When the (C<sub>O</sub> + S<sub>O</sub>) complex in monoclinic hafnia (0 charge state, on two oxygen sites, the first with 3 hafnium neighbors at 2.04–2.14 Å, the second with 4 at 2.14–2.25 Å) is calculated with r²SCAN, the Bader effective charge of an individual Hf atom at a distance of 4.0 Å from the defect center is 2.62 e and the Bader effective charge of an individual O atom at a distance of 4.7 Å from the defect center is -1.34 e.